Relaxed structures from a DFT study of Cl on Te's site at the Zn core of the 30° Shockley partial in ZnTe (F-43m)

They can include metastable forms and reference structures, such as a clean host or a free molecule. Learned potentials proposed many of the starting structures, and made any amorphous part.

The defect in the dipole's cell (ClTe287Zn288, charge -1), relaxed in r2SCAN:
576
Lattice="23.1802 -21.2111 1.0321 21.8721 21.2111 -1.1864 0 0 17.2967" pbc="T T T"
Zn 14.377 11.015 -0.474
Zn 29.395 11.066 -0.532
Te 14.399 13.693 -0.474
Te 29.392 13.69 -0.494
Te 16.93 6.589 -0.402
Te 24.459 6.613 -0.364
Zn 19.427 7.47 -0.363
Zn 26.941 7.511 -0.42
Te 19.412 10.126 -0.391
Te 26.913 10.151 -0.439
Zn 21.911 11.014 -0.385
Te 21.922 13.664 -0.356
Zn 16.919 14.541 -0.375
Zn 24.423 14.563 -0.387
Zn 24.532 3.969 -0.28
Te 24.461 17.207 -0.31
Zn 19.499 18.089 -0.266
Zn 22.229 0.435 -0.094
Zn 14.736 0.344 -0.009
Zn 19.895 -3.097 0.096
Zn 27.418 -3.102 0.132
Te 17.423 -3.985 0.163
Te 32.589 -3.906 0.266
Te 15.004 -7.521 0.353
Zn 32.563 -6.585 0.361
Zn 12.474 -3.08 0.35
Zn 10.017 -6.631 0.589
Te 10.001 -4.025 0.64
Te 40.155 -4.01 0.739
Zn 35.12 -3.015 0.675
Zn 5.093 -3.09 0.81
Te 42.842 -0.464 0.91
Te 5.183 -0.441 0.93
Zn 2.739 0.46 1.033
Zn 40.393 0.451 0.985
Te 35.153 -0.373 1.059
Te 40.564 3.097 1.217
Zn 5.522 3.975 1.279
Zn 35.589 4.129 1.467
Te 35.663 6.737 1.45
Zn 8.11 7.471 1.477
Te 10.691 2.974 1.561
Te 33.14 3.255 1.589
Zn 30.667 7.568 1.598
Te 30.653 10.194 1.609
Zn 13.174 3.901 1.711
Te 13.153 6.577 1.662
Te 28.205 6.626 1.728
Zn 15.652 7.464 1.742
Te 15.644 10.132 1.699
Zn 25.661 11.035 1.731
Zn 28.157 14.581 1.684
Zn 28.273 3.981 1.828
Te 20.704 6.606 1.807
Zn 23.195 7.491 1.797
Te 23.168 10.139 1.774
Zn 18.15 11.004 1.764
Te 18.169 13.662 1.787
Te 25.662 13.676 1.763
Zn 20.676 14.547 1.809
Te 18.287 3.073 1.866
Te 25.801 3.082 1.883
Zn 20.772 3.955 1.887
Te 20.725 17.198 1.888
Zn 23.235 18.104 1.865
Te 30.834 -0.462 1.951
Zn 11.172 0.3 1.978
Zn 25.968 0.439 2.049
Te 23.497 -0.453 2.08
Zn 18.498 0.43 2.084
Zn 23.65 -3.096 2.249
Te 16.051 -0.471 2.159
Te 26.158 -18.102 2.289
Zn 21.193 -17.208 2.331
Te 21.167 -3.977 2.267
Te 28.708 -3.985 2.314
Zn 16.166 -3.106 2.331
Zn 31.198 -3.059 2.341
Te 21.256 -14.564 2.401
Te 28.758 -14.574 2.402
Zn 23.763 -13.68 2.378
Te 23.775 -11.031 2.395
Zn 26.281 -10.158 2.411
Zn 18.78 -10.135 2.439
Te 18.749 -7.499 2.41
Te 26.261 -7.507 2.37
Zn 21.237 -6.619 2.358
Zn 28.764 -6.636 2.42
Zn 16.292 -13.639 2.509
Te 31.303 -11.064 2.496
Te 16.288 -11.012 2.523
Te 33.822 -7.499 2.543
Zn 13.754 -6.648 2.531
Te 13.715 -4.031 2.48
Zn 33.808 -10.179 2.599
Zn 33.075 0.78 2.583
Zn 11.28 -10.15 2.684
Te 11.267 -7.53 2.722
Zn 36.337 -6.646 2.729
Te 36.398 -3.984 2.8
Zn 8.808 -3.101 2.846
Te 6.305 -4 2.946
Zn 38.926 -3.111 2.915
Te 8.862 -0.476 3.081
Te 39.113 -0.458 3.109
Zn 6.441 0.48 3.086
Zn 44.083 0.455 3.093
Te 1.485 -0.452 3.181
Zn 36.621 0.407 3.225
Te 6.779 3.109 3.445
Zn 39.302 3.996 3.385
Te 36.824 3.079 3.518
Zn 9.369 3.92 3.635
Zn 34.406 7.6 3.63
Te 9.354 6.591 3.663
Te 11.881 10.125 3.749
Zn 31.969 4.148 3.792
Te 31.912 6.76 3.762
Zn 11.874 7.443 3.806
Zn 29.399 11.065 3.789
Te 29.392 13.691 3.831
Te 14.509 3.052 3.928
Te 16.933 6.601 3.922
Zn 26.948 7.513 3.893
Te 19.412 10.131 3.93
Te 26.915 10.152 3.883
Zn 14.387 10.998 3.859
Zn 21.912 11.017 3.938
Te 14.413 13.663 3.864
Zn 24.422 14.563 3.936
Te 29.547 3.084 3.961
Zn 16.997 3.943 4.009
Zn 24.534 3.969 4.035
Te 24.463 6.615 3.957
Zn 19.431 7.477 3.961
Te 21.921 13.666 3.965
Zn 16.923 14.538 3.953
Te 24.459 17.207 4.01
Te 22.056 3.081 4.063
Zn 19.5 18.092 4.064
Te 27.209 -0.45 4.237
Zn 22.238 0.439 4.229
Zn 29.691 0.408 4.17
Te 12.356 -0.498 4.306
Te 19.774 -0.452 4.257
Zn 14.789 0.424 4.31
Te 24.926 -3.98 4.426
Zn 19.904 -3.094 4.422
Zn 27.417 -3.089 4.444
Te 22.413 -18.108 4.48
Zn 24.931 -17.212 4.461
Te 25.004 -14.561 4.535
Te 22.497 -7.504 4.524
Zn 24.992 -6.626 4.521
Te 17.434 -3.987 4.494
Te 17.517 -14.572 4.641
Zn 20.012 -13.679 4.57
Zn 27.524 -13.689 4.567
Te 20.023 -11.034 4.592
Te 27.544 -11.028 4.578
Zn 22.521 -10.15 4.557
Te 30.065 -7.49 4.593
Zn 17.492 -6.62 4.577
Te 32.596 -3.872 4.55
Zn 12.456 -3.107 4.633
Zn 30.061 -10.164 4.651
Zn 15.036 -10.139 4.7
Te 15.013 -7.516 4.685
Zn 32.564 -6.551 4.668
Te 12.537 -10.993 4.839
Zn 10.022 -6.648 4.909
Zn 33.211 0.729 4.93
Te 10.003 -4.034 4.979
Zn 35.155 -3.093 4.975
Te 40.164 -4.016 5.07
Zn 5.092 -3.094 5.128
Te 42.828 -0.462 5.24
Te 5.189 -0.445 5.239
Zn 40.364 0.447 5.297
Te 35.505 -0.495 5.43
Zn 10.046 0.3 5.404
Zn 2.745 0.459 5.35
Te 40.547 3.093 5.522
Zn 5.536 3.97 5.619
Zn 35.633 4.076 5.686
Te 35.68 6.698 5.747
Te 10.587 2.965 5.803
Zn 8.119 7.452 5.835
Te 33.188 3.223 5.921
Zn 30.656 7.596 5.934
Te 30.649 10.216 5.949
Zn 13.136 3.818 6.044
Te 13.128 6.522 5.987
Te 15.639 10.104 6.032
Zn 28.149 14.572 6.011
Zn 28.27 3.989 6.085
Te 20.707 6.608 6.13
Te 28.201 6.635 6.052
Zn 15.628 7.432 6.071
Zn 23.198 7.491 6.117
Te 23.167 10.138 6.097
Zn 18.144 10.99 6.09
Zn 25.661 11.029 6.053
Te 18.171 13.65 6.113
Te 25.656 13.669 6.086
Zn 20.677 14.543 6.135
Te 18.296 3.076 6.194
Te 25.799 3.088 6.205
Zn 20.779 3.958 6.211
Te 20.732 17.195 6.214
Zn 23.242 18.104 6.19
Te 31.102 -0.364 6.323
Te 23.492 -0.451 6.412
Zn 18.506 0.431 6.401
Zn 25.956 0.446 6.373
Te 16.057 -0.462 6.476
Te 26.167 -18.104 6.615
Zn 21.176 -17.212 6.647
Te 21.17 -3.977 6.595
Te 28.742 -3.951 6.622
Zn 16.155 -3.101 6.643
Zn 23.653 -3.095 6.571
Zn 31.224 -2.987 6.614
Te 21.253 -14.566 6.72
Te 28.762 -14.579 6.734
Zn 23.759 -13.678 6.698
Te 23.778 -11.027 6.717
Zn 26.284 -10.147 6.731
Te 18.751 -7.503 6.737
Te 26.274 -7.492 6.69
Zn 21.238 -6.62 6.682
Zn 28.779 -6.609 6.728
Zn 16.298 -13.654 6.815
Te 31.304 -11.076 6.83
Te 16.292 -11.024 6.846
Zn 18.781 -10.14 6.761
Zn 13.752 -6.625 6.848
Te 13.701 -4.01 6.798
Zn 33.804 -10.179 6.92
Te 33.818 -7.499 6.856
Zn 11.278 -10.133 7.019
Te 11.267 -7.514 7.058
Zn 36.342 -6.686 7.062
Te 36.41 -4.029 7.137
Zn 8.767 -3.066 7.15
Zn 38.932 -3.134 7.245
Te 6.287 -4.014 7.271
Zn 6.479 0.391 7.407
Zn 44.085 0.452 7.411
Te 1.492 -0.451 7.503
Te 8.872 -0.511 7.54
Te 39.167 -0.48 7.482
Zn 36.74 0.488 7.524
Zn 39.347 4.006 7.703
Te 6.764 3.056 7.781
Te 36.859 3.118 7.821
Zn 34.425 7.566 7.921
Zn 9.355 3.788 7.981
Zn 31.921 4.116 8.031
Te 9.363 6.51 8.005
Te 31.924 6.73 8.078
Zn 11.862 7.428 8.123
Te 11.876 10.113 8.066
Zn 29.394 11.068 8.127
Te 16.928 6.59 8.247
Zn 26.944 7.512 8.216
Te 26.912 10.152 8.21
Zn 14.385 10.98 8.188
Te 14.416 13.648 8.201
Te 29.391 13.692 8.16
Te 14.492 3.013 8.256
Te 29.508 3.121 8.277
Zn 16.969 3.929 8.324
Te 24.46 6.617 8.284
Zn 19.426 7.471 8.282
Te 19.411 10.127 8.256
Zn 21.91 11.015 8.261
Te 21.921 13.665 8.291
Zn 16.929 14.519 8.28
Zn 24.423 14.563 8.26
Te 24.46 17.207 8.338
Zn 29.711 0.483 8.389
Te 22.058 3.082 8.389
Zn 24.535 3.973 8.354
Zn 19.513 18.084 8.392
Te 12.336 -0.55 8.501
Te 27.254 -0.444 8.54
Te 19.766 -0.451 8.585
Zn 14.732 0.345 8.638
Zn 22.231 0.438 8.557
Te 24.94 -3.972 8.747
Zn 19.898 -3.094 8.745
Zn 27.434 -3.089 8.749
Te 22.405 -18.11 8.798
Zn 24.925 -17.215 8.778
Te 22.505 -7.5 8.847
Zn 25.001 -6.622 8.841
Te 17.425 -3.983 8.813
Te 24.997 -14.562 8.856
Zn 20.022 -13.674 8.892
Zn 27.515 -13.687 8.887
Te 20.029 -11.031 8.916
Te 27.539 -11.026 8.9
Zn 22.526 -10.147 8.88
Te 30.056 -7.486 8.912
Zn 17.487 -6.619 8.899
Te 32.568 -3.9 8.859
Te 17.526 -14.566 8.961
Zn 30.053 -10.158 8.967
Zn 15.034 -10.144 9.015
Te 15.007 -7.517 9.003
Zn 32.562 -6.586 8.987
Zn 12.472 -3.079 9
Te 12.541 -11.02 9.155
Zn 10.016 -6.628 9.243
Te 9.999 -4.023 9.291
Zn 35.102 -3.18 9.266
Te 40.176 -4.033 9.397
Zn 5.092 -3.091 9.457
Te 35.342 -0.48 9.617
Te 42.856 -0.47 9.58
Te 5.181 -0.442 9.58
Zn 40.406 0.442 9.642
Zn 2.737 0.458 9.683
Te 40.56 3.087 9.853
Zn 5.52 3.974 9.926
Zn 35.692 4.074 10
Zn 33.144 0.738 10.133
Te 35.679 6.689 10.07
Zn 8.11 7.468 10.124
Te 10.69 2.974 10.21
Te 33.182 3.287 10.223
Te 13.153 6.576 10.311
Zn 30.67 7.564 10.259
Te 30.654 10.189 10.273
Zn 28.155 14.584 10.334
Zn 13.172 3.9 10.36
Zn 28.253 4.001 10.43
Te 28.202 6.639 10.381
Zn 15.654 7.456 10.397
Zn 23.191 7.494 10.44
Te 15.649 10.122 10.365
Te 23.166 10.14 10.421
Zn 18.154 10.996 10.418
Zn 25.659 11.036 10.377
Te 18.176 13.654 10.446
Te 25.661 13.677 10.411
Te 18.284 3.074 10.513
Te 25.796 3.086 10.53
Zn 20.768 3.957 10.53
Te 20.701 6.607 10.454
Zn 20.683 14.542 10.463
Te 20.733 17.194 10.546
Zn 23.243 18.103 10.517
Zn 11.172 0.3 10.627
Te 23.512 -0.45 10.728
Te 30.945 -0.443 10.665
Zn 18.492 0.43 10.729
Zn 25.984 0.446 10.683
Te 16.046 -0.472 10.807
Te 26.156 -18.103 10.937
Te 21.175 -3.977 10.914
Zn 23.659 -3.094 10.892
Zn 21.192 -17.211 10.975
Te 21.253 -14.567 11.046
Te 28.757 -14.575 11.049
Zn 23.761 -13.68 11.024
Te 23.777 -11.029 11.043
Te 26.269 -7.497 11.016
Zn 21.239 -6.62 11.004
Te 28.725 -3.967 10.951
Zn 16.164 -3.107 10.979
Zn 31.229 -3.1 10.961
Zn 16.303 -13.654 11.131
Te 31.302 -11.066 11.142
Zn 26.283 -10.153 11.057
Zn 18.781 -10.142 11.082
Te 18.751 -7.504 11.057
Zn 28.775 -6.631 11.058
Te 13.713 -4.033 11.129
Te 16.288 -11.026 11.166
Zn 33.808 -10.189 11.241
Te 33.818 -7.504 11.18
Zn 13.753 -6.649 11.179
Zn 11.281 -10.155 11.335
Te 11.266 -7.535 11.375
Zn 36.338 -6.68 11.382
Te 36.395 -3.993 11.442
Zn 8.807 -3.099 11.495
Te 6.305 -3.998 11.595
Zn 38.944 -3.161 11.562
Zn 36.762 0.534 11.572
Te 8.861 -0.475 11.73
Zn 6.442 0.482 11.733
Te 1.489 -0.452 11.838
Te 39.117 -0.494 11.802
Zn 44.089 0.456 11.754
Zn 39.353 4.001 12.022
Te 6.779 3.111 12.092
Te 36.839 3.08 12.163
Zn 9.37 3.922 12.284
Te 9.355 6.594 12.311
Zn 34.429 7.555 12.255
Zn 31.919 4.076 12.428
Te 31.934 6.692 12.413
Te 11.88 10.129 12.397
Zn 29.394 11.068 12.441
Zn 11.875 7.444 12.454
Zn 26.934 7.519 12.541
Te 26.91 10.157 12.532
Zn 14.384 11.004 12.516
Te 14.407 13.681 12.529
Te 29.39 13.693 12.481
Te 14.508 3.051 12.577
Te 29.502 3.11 12.615
Te 16.934 6.597 12.576
Te 24.454 6.618 12.604
Zn 19.431 7.474 12.612
Te 19.415 10.127 12.584
Zn 21.913 11.014 12.588
Te 21.925 13.663 12.617
Zn 16.928 14.529 12.608
Zn 24.425 14.562 12.585
Te 22.048 3.08 12.707
Zn 16.997 3.94 12.659
Zn 24.52 3.975 12.677
Te 24.464 17.206 12.661
Zn 19.506 18.092 12.717
Zn 29.681 0.486 12.818
Te 19.768 -0.457 12.899
Te 27.238 -0.454 12.877
Zn 22.228 0.438 12.864
Te 12.355 -0.499 12.955
Zn 14.788 0.424 12.959
Te 22.412 -18.107 13.129
Zn 24.933 -17.212 13.109
Te 17.433 -3.993 13.14
Te 24.937 -3.976 13.074
Zn 19.902 -3.098 13.067
Zn 27.432 -3.102 13.093
Te 25.002 -14.561 13.182
Zn 20.016 -13.679 13.216
Zn 27.523 -13.694 13.215
Te 20.022 -11.035 13.24
Te 27.539 -11.033 13.226
Zn 22.521 -10.15 13.204
Te 22.5 -7.503 13.171
Te 30.05 -7.503 13.242
Zn 17.489 -6.628 13.222
Zn 24.997 -6.626 13.168
Te 32.528 -3.927 13.209
Te 17.513 -14.573 13.284
Zn 15.033 -10.155 13.341
Zn 30.057 -10.179 13.299
Te 15.01 -7.53 13.33
Zn 32.557 -6.624 13.321
Zn 12.455 -3.108 13.281
Te 12.539 -11.033 13.48
Zn 10.021 -6.648 13.558
Te 10.002 -4.035 13.628
Zn 35.044 -3.241 13.565
Te 40.165 -4.019 13.732
Cl 35.018 -0.57 13.706
Zn 5.096 -3.091 13.777
Te 42.808 -0.456 13.897
Te 5.195 -0.443 13.889
Zn 2.753 0.462 14.001
Zn 40.365 0.504 13.969
Zn 10.047 0.302 14.053
Te 40.549 3.128 14.188
Zn 5.54 3.972 14.267
Zn 35.68 4.05 14.36
Te 35.678 6.668 14.401
Zn 33.217 0.608 14.522
Te 10.588 2.968 14.452
Zn 8.121 7.454 14.484
Te 33.217 3.169 14.569
Te 13.128 6.525 14.637
Zn 30.658 7.577 14.577
Te 30.651 10.198 14.586
Zn 13.137 3.819 14.693
Te 28.193 6.643 14.698
Zn 15.628 7.435 14.722
Te 15.64 10.11 14.683
Te 23.167 10.136 14.748
Zn 18.146 10.99 14.741
Zn 25.659 11.03 14.705
Te 25.656 13.669 14.737
Zn 28.148 14.576 14.66
Te 18.295 3.072 14.843
Te 25.777 3.085 14.847
Zn 28.231 4.008 14.772
Te 20.706 6.604 14.78
Zn 23.195 7.49 14.77
Te 18.173 13.651 14.767
Zn 20.68 14.542 14.784
Zn 23.246 18.104 14.838
Zn 20.777 3.955 14.862
Te 20.735 17.196 14.863
Te 23.476 -0.457 15.044
Te 30.97 -0.486 15.002
Zn 18.504 0.427 15.047
Zn 25.933 0.444 15.005
Te 16.055 -0.466 15.122
Te 21.167 -3.982 15.24
Zn 23.65 -3.1 15.219
Te 26.17 -18.101 15.262
Zn 21.195 -17.201 15.299
Zn 23.762 -13.677 15.347
Te 26.266 -7.5 15.341
Zn 21.234 -6.624 15.329
Te 28.72 -3.976 15.289
Zn 16.153 -3.106 15.289
Te 21.253 -14.558 15.371
Te 28.764 -14.577 15.382
Te 23.776 -11.027 15.366
Zn 26.282 -10.154 15.381
Zn 18.777 -10.145 15.408
Te 18.746 -7.508 15.383
Zn 28.772 -6.637 15.391
Te 13.7 -4.016 15.444
Zn 31.232 -3.145 15.367
Zn 16.302 -13.661 15.465
Te 31.307 -11.073 15.48
Te 16.284 -11.033 15.492
Te 33.817 -7.492 15.515
Zn 13.751 -6.633 15.493
Zn 33.809 -10.178 15.572
Zn 11.28 -10.148 15.657
Te 11.266 -7.528 15.7
Zn 36.319 -6.601 15.695
Te 36.345 -3.893 15.762
Zn 8.769 -3.064 15.799
Te 6.288 -4.011 15.92
Zn 38.907 -3.126 15.885
Te 39.08 -0.454 16.095
Te 1.494 -0.45 16.148
Zn 6.484 0.394 16.058
Zn 44.091 0.458 16.059
Te 8.876 -0.51 16.19
Te 6.766 3.058 16.43
Zn 39.386 4.064 16.386
Te 36.868 3.253 16.563
Zn 9.357 3.791 16.63
Zn 34.416 7.558 16.587
Te 9.365 6.514 16.654
Te 31.922 6.698 16.705
Te 11.876 10.122 16.719
Zn 36.884 0.69 16.801
Zn 31.906 4.079 16.77
Zn 11.864 7.435 16.772
Te 14.493 3.012 16.904
Te 29.484 3.107 16.917
Te 22.056 3.078 17.038
Zn 16.97 3.927 16.974
Te 12.34 -0.552 17.149
Zn 29.628 0.48 17.122
Te 19.763 -0.454 17.231
Te 27.186 -0.461 17.169
Te 22.41 -18.106 17.449
Zn 24.931 -17.212 17.427
Te 24.925 -3.981 17.398
Te 24.999 -14.56 17.505
Zn 20.035 -13.657 17.547
Zn 27.518 -13.687 17.536
Te 27.54 -11.028 17.549
Zn 22.528 -10.144 17.53
Te 22.499 -7.5 17.496
Zn 17.484 -6.621 17.547
Zn 24.995 -6.628 17.495
Te 17.534 -14.524 17.623
Te 20.03 -11.019 17.566
Zn 30.055 -10.159 17.62
Te 30.057 -7.49 17.57
Zn 15.03 -10.148 17.666
Te 12.536 -11.027 17.797
